Relaxed structures from a DFT study of Al(iPr-amd)(CH3)2 adsorbed on Al/Cu-terminated θ-CuAl2(101)

They can include metastable forms and reference structures, such as a clean host or a free molecule. Learned potentials proposed many of the starting structures, and made any amorphous part.

A slab (Al65C10Cu32H23N2), relaxed in rev-vdW-DF2 with the first 40 atoms held:
132
Lattice="14.366 0 0 -5.9777 13.0633 0 0 0 25" pbc="T T F"
Al 4.841 0.175 6
Al 9.481 1.808 6
Al -0.245 3.441 6
Al 4.395 5.074 6
Al 9.035 6.707 6
Al -0.691 8.339 6
Al 3.949 9.972 6
Al 8.589 11.605 6
Cu 0.677 1.055 6.348
Cu 5.317 2.688 6.348
Cu 9.958 4.321 6.348
Cu 0.232 5.954 6.348
Cu 4.872 7.587 6.348
Cu 9.512 9.22 6.348
Cu -0.214 10.852 6.348
Cu 4.426 12.485 6.348
Al 12.49 0.901 6.696
Al 2.764 2.534 6.696
Al 7.404 4.167 6.696
Al -2.322 5.8 6.696
Al 2.318 7.433 6.696
Al 6.958 9.066 6.696
Al -2.768 10.699 6.696
Al 1.872 12.332 6.696
Al 7.045 1.556 7.896
Al 11.685 3.189 7.896
Al 1.959 4.822 7.896
Al 6.599 6.455 7.896
Al -3.127 8.088 7.896
Al 1.513 9.721 7.896
Al 6.153 11.353 7.896
Al -3.573 12.986 7.896
Cu 4.492 1.402 8.244
Cu 9.132 3.035 8.244
Cu -0.594 4.668 8.244
Cu 4.046 6.301 8.244
Cu 8.686 7.934 8.244
Cu -1.04 9.567 8.244
Cu 3.6 11.2 8.244
Cu 8.24 12.833 8.244
Al 10.037 0.644 8.582
Al 0.302 2.28 8.588
Al 4.931 3.921 8.591
Al 9.597 5.543 8.576
Al -0.122 7.167 8.601
Al 4.505 8.819 8.568
Al 9.149 10.442 8.588
Al -0.582 12.079 8.584
Al 2.745 2.48 9.75
Al 7.385 4.113 9.741
Al 6.936 9.018 9.742
Al 1.858 12.28 9.749
Al 12.466 0.848 9.761
Al -2.34 5.751 9.755
Al 2.306 7.402 9.787
Al -2.785 10.649 9.762
Cu 3.638 0.088 10.149
Cu 8.274 1.717 10.148
Cu -1.456 3.361 10.146
Cu 7.839 6.624 10.128
Cu -1.899 8.265 10.14
Cu 2.745 9.891 10.137
Cu 7.386 11.526 10.142
Cu 3.181 5.052 10.245
Al 5.732 1.49 10.508
Al 10.344 3.143 10.489
Al 0.639 4.807 10.544
Al 5.299 6.438 10.506
Al 9.918 8.063 10.503
Al 0.213 9.669 10.498
Al 4.827 11.321 10.514
Al -4.889 12.944 10.505
Al 0.247 2.207 11.607
Al 4.914 3.832 11.576
Al 9.506 5.49 11.638
Al -0.164 7.138 11.582
Al 4.449 8.753 11.619
Al -0.657 11.99 11.649
Al 9.967 0.573 11.656
Al 9.076 10.376 11.656
Cu 7.442 0.323 12.037
Cu 12.07 1.972 12.03
Cu 2.373 3.593 11.997
Cu 7.004 5.242 12.013
Cu -2.731 6.878 12.02
Cu 6.555 10.146 12.017
Cu -3.185 11.767 12.038
Cu 1.957 8.493 12.062
Al 2.758 1.205 12.347
Al 7.417 2.845 12.324
Al 11.925 4.458 12.292
Al 7.039 7.766 12.307
Al -2.755 9.377 12.349
Al 1.852 10.988 12.324
Al 6.53 12.653 12.345
Al 2.309 6.12 12.795
H -0.355 4.609 13.716
H 4.459 4.236 14.213
H 5.272 6.666 14.26
N 1.314 5.517 14.43
H 4.239 10.72 14.395
Al 2.762 8.597 14.453
C 0.039 4.85 14.725
N 3.254 6.577 14.654
H 5.32 9.369 14.742
H -1.161 6.668 14.791
C 4.311 9.76 14.937
H 1.023 2.925 14.966
H 5.967 4.515 15.111
C 4.888 4.73 15.099
C 4.656 6.24 15.075
C 2.203 5.919 15.299
H 0.262 8.398 15.301
H -0.712 2.932 15.358
C 0.221 3.51 15.441
C -0.992 5.762 15.392
H -1.952 5.228 15.46
H 0.954 10.005 15.549
C 1.178 8.925 15.607
H 4.445 4.262 15.991
H 4.24 10.002 16.014
H -0.702 6.068 16.406
H 6.24 6.847 16.402
C 5.139 6.861 16.392
H 0.452 3.626 16.509
H 4.821 7.903 16.507
H 1.367 8.699 16.672
C 2.137 5.76 16.787
H 2.716 4.879 17.105
H 1.108 5.626 17.129
H 4.8 6.287 17.265
H 2.564 6.641 17.276

A slab (Al65C10Cu32H23N2), relaxed in rev-vdW-DF2 with the first 40 atoms held:
132
Lattice="14.366 0 0 -5.9777 13.0633 0 0 0 25" pbc="T T F"
Al 4.841 0.175 6
Al 9.481 1.808 6
Al -0.245 3.441 6
Al 4.395 5.074 6
Al 9.035 6.707 6
Al -0.691 8.339 6
Al 3.949 9.972 6
Al 8.589 11.605 6
Cu 0.677 1.055 6.348
Cu 5.317 2.688 6.348
Cu 9.958 4.321 6.348
Cu 0.232 5.954 6.348
Cu 4.872 7.587 6.348
Cu 9.512 9.22 6.348
Cu -0.214 10.852 6.348
Cu 4.426 12.485 6.348
Al 12.49 0.901 6.696
Al 2.764 2.534 6.696
Al 7.404 4.167 6.696
Al -2.322 5.8 6.696
Al 2.318 7.433 6.696
Al 6.958 9.066 6.696
Al -2.768 10.699 6.696
Al 1.872 12.332 6.696
Al 7.045 1.556 7.896
Al 11.685 3.189 7.896
Al 1.959 4.822 7.896
Al 6.599 6.455 7.896
Al -3.127 8.088 7.896
Al 1.513 9.721 7.896
Al 6.153 11.353 7.896
Al -3.573 12.986 7.896
Cu 4.492 1.402 8.244
Cu 9.132 3.035 8.244
Cu -0.594 4.668 8.244
Cu 4.046 6.301 8.244
Cu 8.686 7.934 8.244
Cu -1.04 9.567 8.244
Cu 3.6 11.2 8.244
Cu 8.24 12.833 8.244
Al 10.046 0.636 8.6
Al 0.319 2.288 8.571
Al 4.951 3.907 8.59
Al 9.588 5.544 8.581
Al -0.135 7.177 8.582
Al 4.49 8.809 8.582
Al 9.121 10.454 8.597
Al -0.581 12.075 8.579
Al 2.743 2.487 9.748
Al -2.337 5.756 9.744
Al 6.938 9.003 9.725
Al -2.791 10.646 9.749
Al 12.482 0.88 9.758
Al 7.385 4.116 9.76
Al 2.292 7.381 9.762
Al 1.845 12.278 9.766
Cu 3.636 0.093 10.134
Cu 8.261 1.735 10.136
Cu -1.443 3.365 10.137
Cu 3.189 4.994 10.141
Cu 7.835 6.615 10.142
Cu -1.897 8.256 10.149
Cu 2.736 9.897 10.154
Cu 7.368 11.585 10.244
Al 5.715 1.53 10.504
Al 10.381 3.15 10.489
Al 0.636 4.786 10.515
Al 5.289 6.391 10.496
Al 9.92 8.038 10.506
Al 0.178 9.682 10.499
Al 4.825 11.321 10.523
Al -4.887 12.975 10.511
Al 9.953 0.624 11.577
Al 0.245 2.222 11.649
Al 9.515 5.465 11.647
Al 4.438 8.71 11.585
Al 9.091 10.37 11.614
Al -0.67 12.02 11.643
Al 4.878 3.842 11.656
Al -0.205 7.105 11.653
Cu 7.423 0.347 12.028
Cu 12.128 1.974 12.044
Cu 2.359 3.616 12.024
Cu 6.991 5.226 12.035
Cu -2.735 6.866 12.031
Cu 1.898 8.507 12.036
Cu 6.56 10.083 11.962
Cu -3.179 11.774 12.019
Al 2.801 1.229 12.319
Al 12.023 4.474 12.309
Al 2.336 6.123 12.345
Al 6.969 7.716 12.331
Al -2.767 9.377 12.335
Al 1.772 10.998 12.334
Al 7.41 2.841 12.352
Al 6.302 12.652 12.571
H 4.202 11.226 13.661
H -0.126 4.266 14.25
N 5.918 12.063 14.392
Al 12.984 1.981 14.474
H -4.728 11.47 14.503
H 5.656 9.372 14.749
C 4.657 11.321 14.667
H 1.066 3.09 14.801
H 1.266 0.889 14.874
H 10.371 2.005 14.921
C 0.005 3.369 14.881
H 3.888 9.326 14.9
H 9.426 0.04 15.015
N 13.705 0.234 15.053
C 4.791 9.886 15.193
C 6.867 12.298 15.309
C 11.282 2.333 15.441
C -4.548 11.933 15.486
C 3.683 12.149 15.506
C 0.734 0.228 15.582
H 11.199 3.426 15.576
H 2.741 11.591 15.629
H -3.461 12.076 15.58
H -0.177 3.699 15.921
H 4.867 9.833 16.287
H -4.858 11.228 16.268
H 11.284 1.876 16.448
H 7.189 10.436 16.362
H 4.082 12.368 16.507
C 6.944 11.486 16.576
C 0.897 0.864 16.97
H 1.96 1.094 17.139
H 0.333 1.802 17.05
H 5.968 11.501 17.078
H 7.681 11.896 17.267
H 0.574 0.197 17.781

A slab (Al65C10Cu32H23N2), relaxed in rev-vdW-DF2 with the first 40 atoms held:
132
Lattice="14.366 0 0 -5.9777 13.0633 0 0 0 25" pbc="T T F"
Al 4.841 0.175 6
Al 9.481 1.808 6
Al -0.245 3.441 6
Al 4.395 5.074 6
Al 9.035 6.707 6
Al -0.691 8.339 6
Al 3.949 9.972 6
Al 8.589 11.605 6
Cu 0.677 1.055 6.348
Cu 5.317 2.688 6.348
Cu 9.958 4.321 6.348
Cu 0.232 5.954 6.348
Cu 4.872 7.587 6.348
Cu 9.512 9.22 6.348
Cu -0.214 10.852 6.348
Cu 4.426 12.485 6.348
Al 12.49 0.901 6.696
Al 2.764 2.534 6.696
Al 7.404 4.167 6.696
Al -2.322 5.8 6.696
Al 2.318 7.433 6.696
Al 6.958 9.066 6.696
Al -2.768 10.699 6.696
Al 1.872 12.332 6.696
Al 7.045 1.556 7.896
Al 11.685 3.189 7.896
Al 1.959 4.822 7.896
Al 6.599 6.455 7.896
Al -3.127 8.088 7.896
Al 1.513 9.721 7.896
Al 6.153 11.353 7.896
Al -3.573 12.986 7.896
Cu 4.492 1.402 8.244
Cu 9.132 3.035 8.244
Cu -0.594 4.668 8.244
Cu 4.046 6.301 8.244
Cu 8.686 7.934 8.244
Cu -1.04 9.567 8.244
Cu 3.6 11.2 8.244
Cu 8.24 12.833 8.244
Al 10.03 0.643 8.583
Al 0.304 2.281 8.586
Al 4.954 3.911 8.581
Al 9.589 5.538 8.592
Al -0.133 7.178 8.582
Al 4.503 8.807 8.589
Al 9.144 10.44 8.584
Al -0.577 12.076 8.586
Al 12.467 0.849 9.748
Al -2.785 10.658 9.744
Al 2.745 2.485 9.754
Al 7.383 4.119 9.761
Al -2.34 5.747 9.76
Al 2.295 7.388 9.757
Al 6.938 9.016 9.761
Al 1.853 12.282 9.767
Cu 3.641 0.097 10.15
Cu 3.194 4.994 10.134
Cu -1.891 8.257 10.141
Cu 2.744 9.894 10.147
Cu 7.389 11.52 10.145
Cu 8.28 1.735 10.155
Cu -1.454 3.389 10.182
Cu 7.826 6.634 10.151
Al 5.723 1.521 10.501
Al 10.369 3.173 10.523
Al 0.649 4.794 10.506
Al 5.272 6.433 10.503
Al 9.929 8.053 10.5
Al 0.192 9.689 10.509
Al 4.838 11.31 10.502
Al -4.887 12.941 10.502
Al 9.979 0.572 11.614
Al 0.254 2.205 11.597
Al 4.874 3.852 11.638
Al 9.514 5.496 11.62
Al -0.194 7.103 11.639
Al 9.082 10.369 11.649
Al -0.649 12.01 11.65
Al 4.431 8.748 11.654
Cu 7.439 0.346 12.036
Cu 12.089 1.981 11.993
Cu 2.358 3.615 12.024
Cu 6.978 5.249 12.029
Cu -2.703 6.851 12.011
Cu 1.902 8.517 12.039
Cu 6.547 10.141 12.034
Cu -3.181 11.78 12.031
Al 2.759 1.221 12.343
Al 7.352 2.849 12.337
Al 2.374 6.134 12.315
Al -2.731 9.397 12.297
Al 6.518 12.651 12.331
Al 6.952 7.751 12.352
Al 1.876 11.017 12.353
Al 11.85 4.472 12.621
H 9.786 2.946 14.079
H 0.653 4.491 14.152
H 10.139 7.612 14.243
H 12.147 2.199 14.459
H -0.794 8.461 14.522
H 8.941 6.395 14.708
H -0.075 2.989 14.758
N 11.927 4.263 14.908
C 0.099 4.043 15.002
C 10.138 2.622 15.073
C 9.785 7 15.087
H 9.88 1.558 15.185
C 11.639 2.83 15.221
C -1.176 4.786 15.203
H 0.706 6.61 15.25
N -1.284 6.033 15.594
C -0.517 8.347 15.581
H 9.585 3.195 15.836
H 9.367 7.683 15.848
H 0.331 9.016 15.786
H 0.757 4.112 15.88
Al 11.149 5.852 15.905
C -0.144 6.902 15.895
H -1.372 8.67 16.198
C 12.109 2.384 16.606
H 11.931 1.304 16.71
H 13.182 2.557 16.768
H 11.553 2.901 17.399
C 0.257 6.738 17.365
H 0.52 5.697 17.602
H 1.126 7.373 17.592
C 10.89 5.481 17.827
H 9.987 4.88 18.025
H -0.573 7.038 18.023
H 11.738 4.978 18.316
H 10.736 6.44 18.352

A slab (Al65C10Cu32H23N2), relaxed in rev-vdW-DF2 with the first 40 atoms held:
132
Lattice="14.366 0 0 -5.9777 13.0633 0 0 0 25" pbc="T T F"
Al 4.841 0.175 6
Al 9.481 1.808 6
Al -0.245 3.441 6
Al 4.395 5.074 6
Al 9.035 6.707 6
Al -0.691 8.339 6
Al 3.949 9.972 6
Al 8.589 11.605 6
Cu 0.677 1.055 6.348
Cu 5.317 2.688 6.348
Cu 9.958 4.321 6.348
Cu 0.232 5.954 6.348
Cu 4.872 7.587 6.348
Cu 9.512 9.22 6.348
Cu -0.214 10.852 6.348
Cu 4.426 12.485 6.348
Al 12.49 0.901 6.696
Al 2.764 2.534 6.696
Al 7.404 4.167 6.696
Al -2.322 5.8 6.696
Al 2.318 7.433 6.696
Al 6.958 9.066 6.696
Al -2.768 10.699 6.696
Al 1.872 12.332 6.696
Al 7.045 1.556 7.896
Al 11.685 3.189 7.896
Al 1.959 4.822 7.896
Al 6.599 6.455 7.896
Al -3.127 8.088 7.896
Al 1.513 9.721 7.896
Al 6.153 11.353 7.896
Al -3.573 12.986 7.896
Cu 4.492 1.402 8.244
Cu 9.132 3.035 8.244
Cu -0.594 4.668 8.244
Cu 4.046 6.301 8.244
Cu 8.686 7.934 8.244
Cu -1.04 9.567 8.244
Cu 3.6 11.2 8.244
Cu 8.24 12.833 8.244
Al 10.024 0.636 8.589
Al 0.317 2.285 8.574
Al 4.948 3.908 8.585
Al 9.59 5.542 8.59
Al -0.128 7.18 8.579
Al 4.5 8.81 8.589
Al 9.134 10.452 8.587
Al -0.577 12.073 8.582
Al 12.446 0.879 9.737
Al -2.329 5.764 9.743
Al 6.943 9.008 9.729
Al -2.782 10.65 9.744
Al 2.749 2.478 9.765
Al 7.382 4.112 9.758
Al 2.299 7.378 9.77
Al 1.848 12.277 9.757
Cu 3.649 0.092 10.144
Cu -1.451 3.365 10.132
Cu 3.184 4.988 10.145
Cu 7.825 6.616 10.141
Cu -1.888 8.255 10.143
Cu 2.748 9.893 10.144
Cu 8.278 1.728 10.152
Cu 7.385 11.585 10.234
Al 5.723 1.52 10.501
Al 10.354 3.185 10.481
Al 0.63 4.798 10.512
Al 5.268 6.413 10.509
Al 9.937 8.007 10.502
Al 0.193 9.688 10.507
Al -4.86 12.965 10.494
Al 4.836 11.362 10.567
Al 9.142 10.352 11.526
Al 10.019 0.599 11.632
Al 0.232 2.211 11.62
Al 4.433 8.745 11.636
Al 4.864 3.836 11.655
Al 9.511 5.483 11.659
Al -0.206 7.113 11.663
Al -0.635 12.01 11.651
Cu 7.449 0.341 12.022
Cu 12.055 2.017 12.007
Cu 2.337 3.602 12.029
Cu 6.977 5.226 12.029
Cu -2.728 6.868 12.039
Cu 1.905 8.507 12.035
Cu 6.565 10.098 11.952
Cu -3.155 11.773 12.029
Al 7.379 2.838 12.335
Al 12.048 4.481 12.32
Al 6.94 7.712 12.338
Al -2.719 9.38 12.324
Al 1.88 11.01 12.344
Al 2.799 1.215 12.353
Al 2.317 6.111 12.352
Al 6.973 12.86 12.514
H 6.99 10.562 13.939
Al 11.173 1.78 14.377
H -4.824 11.028 14.407
H 4.225 12.316 14.391
N 7.285 12.538 14.404
H 0.845 3.015 14.509
H 9.345 3.583 14.477
H 8.983 0.472 14.812
H 8.787 9.467 14.794
C 7.389 11.113 14.828
C 10.051 0.214 14.904
C 8.795 10.54 15.05
C 10.25 3.402 15.084
H 10.796 4.357 15.12
N 12.954 1.631 15.183
H -1.482 3.671 15.22
C 13.594 0.474 15.27
C 0.552 3.238 15.546
H 0.696 4.319 15.697
H 5.399 11.011 15.713
H 1.283 0.096 15.784
C -0.923 2.904 15.786
H 10.252 0.053 15.981
C 6.435 10.761 15.969
H 9.893 3.179 16.107
H 9.132 10.621 16.093
H 1.248 2.718 16.217
H 6.493 9.68 16.166
C 0.315 0.242 16.288
H 6.693 11.284 16.903
H 8.494 12.397 16.863
H 0.399 1.068 16.994
C -1.351 3.059 17.249
H 11.94 2.867 17.364
H -1.151 4.088 17.582
H -0.808 2.378 17.919
